At the LDA level, a neutral P vacancy in In2PSb (space group R3m) (28-atom cell) shows an average DOS within approximately ±0.4 eV of the Fermi level of 0.260 states/eV per atom.
According to PBEsol, the Sn_Ga defect in ordered Ga0.5Al0.5N (space group Pmn2_1) (1 in 8) has an a-axis length of 3.169 angstrom, a lattice parameter b of 5.498 angstrom, a c lattice constant of 5.154 angstrom, a mean dopant–neighbour distance over the 4 closest atoms of 2.122 angstrom and a lattice volume change on a per-atom basis of 2.882 %.
At the PBE level, the (100) surface of TaNbAsP (space group Imm2) (5.0 Å film) shows a vacuum work function of 4.75 eV.
According to LDA, the neutral O_i defect in C15 HfZn2 (space group Fd-3m) (24-atom cell, Zn-rich) (remark: doubtful: it includes the strain energy of another functional's geometry) has an E_form of -4.09 eV.
At the HSE06 level, the half-Heusler YNiBi(1 1 0) surface (space group F-43m) (9.0 Å film) shows a VBM depth below vacuum of 3.52 eV.
At the PBE+D3(BJ) level, the neutral Vac_O defect in brucite-type H2CdO2 (under +1% of biaxial strain in the (0001) plane (on the ordered crystal's own axes), 45-atom cell) shows an average displacement of first-nearest-neighbor atoms away from the defect site of -1.194 angstrom and a maximum host-atom displacement of 1.194 angstrom.
In experiments on bulk GeBiSbTe4 (trigonal, R-3m), the band gap is 0.2 eV. At the LDA level, an atomically thin sheet of GeBiSbTe4 (space group P2_1/m) (1 layer) shows a calculated electronic band gap of 0.88 eV.
At the PBE0@PBE level, the (11-20) surface of Zn2SeTe (space group R3m) (4.2 Å film) shows a conduction band minimum below the vacuum level of 2.68 eV.